We ran r2SCAN on bismuth solute at the Σ5 (310)[001] coincidence-site-lattice symmetric tilt boundary in bcc molybdenum (Mo-site substitution at the loosest site, GB area per solute 0.78 nm²) (remark: this method missed its lab check) and found that its segregation energy from a substitutional site in bulk Mo (negative if bound) is -1.28 eV.
We ran rev-vdW-DF2 on an ordered monolayer of the phosphonic acid C12H27O3P (R-PO(OH)2 → RPO3H* + ½ H2, R = dodecyl) on clean (100) facet of TiC (3.06 molecules per square nanometre, with 2 in the computational cell) and found that its number of gauche bonds in the tails is 0 per cell, its mean number of bonds to the surface is 2 per molecule and its mean bond length from the molecule's O to the surface's Ti is 2.04 Å.